DFT results

Compound & Symmetry & Case & Functional & Result \\
\hline
CaPbSr$_2$Te$_4$ & No. 10 & +0.5% uniaxial strain along [001] & BEEF-vdW & frequency of the lowest Γ-point optical mode (negative values denote imaginary frequencies) 36.61 cm^-1 \\
HgS$_3$Se$_3$Zn$_5$ & No. 156 & - & WC & frequency of the lowest Γ-point optical mode (negative values denote imaginary frequencies) 22.54 cm^-1 \\
CsKNa2Te2 & P4mm & +2.4% biaxial strain in the (110) plane, other dimensions held & PET-OMat-S (machine-learned potential) & frequency of the lowest Γ-point optical mode (negative values denote imaginary frequencies) 43.10 cm^-1 \\
CdIn$_2$O$_6$Si & No. 148 & - & r²SCAN & frequency of the lowest Γ-point optical mode (negative values denote imaginary frequencies) 101.3 cm^-1; mean electronic dielectric constant ε$_∞$ 4.281; static refractive index n(0) averaged over directions 2.069 \\
CN$_2$VW$_2$ & No. 5 & - & r²SCAN & frequency of the lowest Γ-point optical mode (negative values denote imaginary frequencies) 218.3 cm^-1 \\
NiAs-type NbS & - & +3% biaxial strain in the (10-10) plane, other dimensions held & HSE06 & frequency of the lowest Γ-point optical mode (negative values denote imaginary frequencies) 125.0 cm^-1 \\
Al$_4$InNP$_4$ & No. 160 & - & PET-MAD-S 1.6+D3(BJ) (machine-learned potential) & frequency of the lowest Γ-point optical mode (negative values denote imaginary frequencies) 51.64 cm^-1 \\
CCa$_2$I$_2$N$_2$ & No. 12 & - & PET-OMAD-S (machine-learned potential) & frequency of the lowest Γ-point optical mode (negative values denote imaginary frequencies) 49.61 cm^-1; κ$_l$,avg (300 K) 2.277 W/m-K; isotopically pure lattice thermal conductivity κ$_{pure}$ at 300 K, averaged over x, y and z 2.280 W/m-K \\